First-principles data

trigonal Al3Ni2Pt [P3m1] | HSE06 | density of states within about 0.2 eV of the Fermi level 0.339 states/eV per atom